Calculated properties

GeS2 (I-42d, no. 122), iodine substituting for sulfur, 1/20 substitution | DD-r2SCANH | theoretical energy gap between occupied and unoccupied states 1.871 eV | total spin magnetic moment of the cell 1 Bohr magnetons | maximum local spin moment 0.233 Bohr magnetons
Al7Ru4Sb (P-1, no. 2), two widely spaced dopants | GAM | theoretical energy gap between occupied and unoccupied states 0.000 eV